compound & system & method & result \\
\hline
the product complex of the gas-phase abstraction RuF5 + H → RuF4 + HF & quintet & ωB97X-D3(BJ) & interatomic distance R(Ru-F) for the bond cleaved during the reaction 2.44 angstrom; Mayer bond order of the Ru–F bond broken in the reaction 0.19; H-F bond distance (bond that forms during the reaction) 0.94 angstrom; MBO(H–F) for the bond formed during the reaction 0.92 \\
gaseous RuF2(CO)⁻ & doublet, anion of: carbonyldifluororuthenium & ωB97X-D3(BJ) & center–ligand internuclear distance R(Ru–F) 1.956 angstrom; interatomic distance d(Ru-C) 1.748 angstrom; angle C-Ru-F 102 °; F-Ru-F bond angle 156 ° \\
product complex for the gas-phase abstraction reaction RuOF$_4$ + CH$_3$ → RuOF$_3$ + CH$_3$F & S = 1/2 & ωB97X-D3(BJ) & interatomic distance R(Ru-F) for the bond cleaved during the reaction 2.26 angstrom; Mayer bond order of the Ru–F bond broken in the reaction 0.20; C-F bond distance (bond that forms during the reaction) 1.43 angstrom; MBO(C–F) for the bond formed during the reaction 0.74 \\
product adduct in the gas-phase ligand-exchange reaction of RuF5 with AlH(CH3)2 to give RuHF4 and Al(CH3)2F & quartet spin state & ωB97X-V & interatomic distance R(Ru-F) for the bond cleaved during the reaction 3.73 angstrom; Mayer bond order of the Ru–F bond broken in the reaction 0.00; interatomic distance R(Al-H) for the bond cleaved during the reaction 3.22 angstrom; Mayer bond order of the Al–H bond broken in the reaction 0.00; Ru-H bond distance (bond that forms during the reaction) 1.53 angstrom; MBO(Ru–H) for the bond formed during the reaction 0.97 \\